First-principles data

With HSE, we obtain for B on Si's site with added H near the interface of pseudomorphic Si0.75Ge0.25 on Si(001) (3.4 Å into the Si0.75Ge0.25 from interface 1) (remark: one site in one model; the passivant doesn't stay bonded at the defect; its rebonding leaves an atom further out short of a bond; not checked against measurements) an energy required to remove the H atom to a free neutral atom at fixed defect charge -1 of 0.46 eV.